MACE-MPA-0 (machine-learned potential) gives a substitutional lead impurity at the indium site (site 2 of 3) in In$_{2}$S$_{3}$ (I4$_{1}$/amd) (1-in-16 replacement) an energy of substitution of 0.79 eV.

PET-OMAD-S (machine-learned potential) predicts that a substitutional zinc impurity at the platinum site (site 1 of 3) in Ba$_{2}$Pt$_{4}$Ga$_{3}$Sb (C222) (1-in-12 replacement) has an energy of substitution of 0.98 eV.

DFT-HSE06 predicts that a substitutional platinum impurity at the gold site in Ca$_{4}$AuGa$_{3}$ (Pmm2) (1-in-4 replacement) has an energy of substitution of -0.74 eV.

DFT-r2SCAN gives Pd substituting for Pt in NbMo5Pt2 (P-4m2) (1 in 8) an energy of substitution of 0.89 eV.

r2SCAN+D3(BJ) predicts that Sn substituting for Sb (site 2 of 3) in SbS (P-3m1) (1 in 24) (remark: doubtful: it includes the strain energy of another functional's geometry) has an energy of substitution of -0.47 eV.

DFT-HSE06 predicts that a substitutional mercury impurity at the gold site in La$_{3}$Au$_{3}$Sb$_{4}$ (I-43d) (1-in-12 replacement) (remark: doubtful: it includes the strain energy of another functional's geometry) has an energy of substitution of 1.50 eV.

r2SCAN+SOC predicts that a substitutional molybdenum impurity at the niobium site (next to 2 C and 4 N) in TiNb$_{3}$C$_{2}$N$_{2}$ (I4/mmm) (1-in-12 replacement) (remark: doubtful: it includes the strain energy of another functional's geometry) has an energy of substitution of 1.82 eV.

MACE-MPA-0 (machine-learned potential) gives a substitutional molybdenum impurity at the zirconium site (8-fold site) in D88 Zr$_{5}$Si$_{3}$ (1-in-20 replacement) an energy of substitution of 0.44 eV.

SOGGA predicts that a substitutional molybdenum impurity at the manganese site in Mn$_{3}$Al$_{9}$Si (P6$_{3}$/mmc) (1-in-6 replacement) (remark: doubtful) has an energy of substitution of 0.60 eV.

optB86b-vdW predicts that a substitutional sodium impurity at the lead site (next to 6 Te) in Pb$_{7}$S$_{2}$Te$_{5}$ (P-1) (1-in-14 replacement) (remark: doubtful: it includes the strain energy of another functional's geometry) has an energy of substitution of -0.37 eV.

r2SCAN+SOC gives a substitutional yttrium impurity at the tantalum site in TaSn$_{3}$SSe$_{7}$ (P3m1) (1-in-4 replacement) (remark: doubtful: it includes the strain energy of another functional's geometry) an energy of substitution of -3.41 eV.

BLYP predicts that a substitutional lead atom in Pt (1-in-27 replacement) (remark: doubtful: it includes the strain energy of another functional's geometry) has an energy of substitution of 0.40 eV.